DFT results

| formula | functional | remark | VBO (film − the substrate) [eV] | CBO (film − the substrate) [eV] |
|---|---|---|---|---|
| orthorhombic GdScO3(110)/orthorhombic BaSiO3(001) | r2SCAN+rVV10 with HSE06 band edges | 4f levels left out | 1.69 | 1.51 |
| C2/m MnPS3(001) on 4H SiC(0001)A | r2SCAN+rVV10 with HSE06 band edges | - | 0.100 | -0.0541 |
| P63/mmc InGaO3(0001) on P-3m1 MgBr2(0001) | r2SCAN+rVV10 with HSE06 band edges | - | 0.00140 | -2.16 |
| F-43m AlAs(110) on Pnma SrSnO3(001) | r2SCAN+rVV10 with HSE06 band edges | - | 3.36 | 1.76 |